Calculations on the aqueous oxidation of the Si-H bond of SiH3-H by H2O2 (3 further explicit waters, etchant at 1 mol/L, one-step oxidation) with ωB97M-V/C-PCM//B3LYP-D4 (remark: this method missed its lab check) yield a G_rel of the reactant complex (RC) at 25 °C, with the infinitely separated reactants set to zero of 28.8 kJ mol⁻¹, a free energy of activation (ΔG‡) measured from the separate reactants for rupture of the Si-H and O-O bonds to give new Si-O and H-O bonds at 25 °C of 143.1 kJ mol⁻¹ and a product-complex free energy at 25 °C, referenced to the free reactants of -405.5 kJ mol⁻¹.
With optB88-vdW//rev-vdW-DF2, we obtain for *AlH(CH3)2Cl → *Al(CH3)2Cl + *H on the Al/Ni-terminated NiAl(110) facet (remark: the same calculation in rev-vdW-DF2 missed its lab check; the saddle is mainly another motion than the bond's breaking) an intrinsic activation energy of the surface step, from the adsorbed reactant of 0.09 eV.
With r²SCAN+rVV10, we obtain for a single Al adatom on Si(100)-(2×1), with one H on each dimer atom (remark: this method missed its lab check on barriers) a hopping barrier in the direction with the second-lowest diffusion barrier of 0.333 eV.
Calculations on the point defect Mn_{Ga} in alpha-gallium nitride (charge -1, spin 5/2, about C3v symmetry, nucleus: Mn with 4 N at 2.07 to 2.08 Å, part of the defect and with the most spin) with DD-PBE0 on HSE06 geometries (remark: not checked against measurements) yield a nuclear quadrupole coupling constant of ⁵⁵Mn of 0.88 MHz.
With dielectric-dependent range-separated hybrid r²SCAN, we obtain for gold adatom on a single layer of InSe in vacuum, with no substrate (remark: such values missed their lab check) a donor level (+1/0) above E_v of 1.75 eV, a donor level (+1/0) below E_c of 1.43 eV, a Fermi-level position of the +1/0 charge-state transition, with the vacuum level as zero of -5.20 eV, an acceptor level (0/-1) above E_v of 2.47 eV, an acceptor level (0/-1) below E_c of 0.71 eV and a Fermi-level position of the 0/-1 charge-state transition, with the vacuum level as zero of -4.47 eV.
With DFT-LDA, we obtain for wurtzite Al0.75Sc0.25N with Ca on 4.17% of the cation sites and Si on 4.17% of the cation sites (stress-free, one quasi-random Al32Sc12Si2Ca2N48 cell) (remark: the same calculation in r2SCAN+rVV10 missed its lab check) a kt² of 18.1 %.
Calculations on P in place of one Si atom in the top plane of the Si-terminated tetragonal WSi2(112) surface with BEEF-vdW on rescaled rev-vdW-DF2 geometries (remark: the same calculation in rev-vdW-DF2 missed its lab check on pure metals) yield a ΔE for host + PH3(g) → host with P in place of one Si + 3/2 H2(g) + Si(s) of -0.57 eV and a segregation energy E_seg with respect to the same type of site at a depth of 4.4 Å (negative if this site is favoured) of -0.49 eV.
Calculations on one Cu atom on unsupported 1H-MoS2 monolayer at 4% biaxial tensile strain with a closest pair of S vacancies split between the two faces (at the transition state for passing through) with r²SCAN+rVV10 yield a normal distance to the central plane of the 2D layer of 0.00 Å, a Bader charge on the Cu atom of -0.48 e, a Hirshfeld-partitioned spin magnetization on Cu of 0.01 μB, a net spin magnetization of 1 μB, a nearest-neighbor Cu–Mo distance of 2.27 Å and a deformation energy, E_def, of the 2D sheet of 1.54 eV.
With r²SCAN + Boltzmann transport with a constant mean free path, we obtain for LaPd2Ga3 [P6/mmm] (r2SCAN structure) (remark: this method missed its lab check; the bands' parts of the mean Hall coefficient nearly cancel, so unequal scattering could change even its sign) an apparent carrier conc. n_Hall at 295 K (from magnitude of avg. R_H) of 5.28 ×10²² cm⁻³ and a Hall mobility μ_H at 295 K per nanometer of mean free path of 0.963 cm² V⁻¹ s⁻¹.
With B2GP-PLYP-D3(BJ)//ωB97X-D3(BJ), we obtain for the Cl⁻ + CHClBr⁺ ion-pair channel of gas-phase CHCl2Br under electron impact (remark: not checked against measurements) a thermochemical threshold at 0 K of 7.70 eV.
With ωB97M-V/SMD//B3LYP-D4 with no outer waters, we obtain for the reaction [Sn(H2O)5]²⁺ + C2H8N2 ⇌ [Sn(C2H8N2)(H2O)2]²⁺ + 3 H2O in aqueous solution (ligand, in any protonation state: ethylenediamine) (remark: this method missed its lab check; the method's mean absolute error on like measurements is 8.1 log units) a log10 of the complex formation constant at 25 °C of 15.0 and a standard free energy of reaction (ΔG°_r, 25 °C) of -85.6 kJ mol⁻¹.
Calculations on the reaction [Sb(OH)6]⁻ + HF ⇌ [SbF(OH)5]⁻ + H2O in aqueous solution with ωB97M-V/SMD//B3LYP-D4 with 12 explicit outer waters plus a DLPNO-CCSD(T) correction found without them (remark: not checked against measurements, and ωB97M-V/SMD's mean absolute error on binding constants is 1.8 log units) yield a log_10 K (25 °C) of 3.7.
With RPBE//r²SCAN+rVV10, we obtain for the etch step (*NH)SiF3 + HF(g) + H2O(g) → *NH2 + H2O(g) + SiF4(g) (HF breaking the last Si-N back bond, with H2O as the proton's relay) on hydroxylated (101) face of α-cristobalite (SiO2) bearing 4.9 Q³ silanols per nm² (1.63 nm² cell) (remark: r2SCAN+rVV10 missed its lab check on barriers; a lower path may exist) a forward barrier from the adsorbed state of 1.09 eV, a relative TS energy (separated reactants = 0) of 0.32 eV, a reverse barrier height (from an intermediate state) of 1.16 eV and an overall energy barrier (largest increase from any state to a subsequent one, including desorption) of 1.09 eV.
With PBEsol on HSE06 geometries, we obtain for the point defect Ge_{Al} in wurtzite aluminum nitride (charge 0, spin 1/2, about Cs symmetry, nucleus: Al with 4 N at 1.86 to 1.90 Å, 3.17 Å from the atom with the most spin, mean of 2 alike) (remark: this charge is never the stable one; rough, as it's sensitive to the k-mesh; the isotropic part lacks core polarization) a ²⁷Al isotropic hyperfine coupling constant of 15.8 MHz and a ²⁷Al dipolar hyperfine coupling b (A_∥ = a_iso + 2b) of 1.07 MHz.
Calculations on gaseous IrCl3Br (name: bromotrichloroiridium) with ωB97M-V without VV10//ωB97X-D3(BJ) (remark: not checked against measurements; a ground state's spin is unsure) yield a mean static electronic polarizability volume α′ of 18.0 Å^3.
Calculations on a pair of neutral In and Pt atoms in vacuum (lowest electronic state found, classical scattering by the repulsive part of the potential, by centre-of-mass energy) with scalar-relativistic ωB97M-V (remark: not checked against measurements) yield a momentum transfer cross-section σ_mt at a collision energy of 100 eV of 5.64 Å², a momentum transfer cross-section σ_mt at a collision energy of 300 eV of 3.71 Å², a momentum transfer cross-section σ_mt at a collision energy of 1000 eV of 2.14 Å² and a momentum transfer cross-section σ_mt at a collision energy of 3000 eV of 1.21 Å².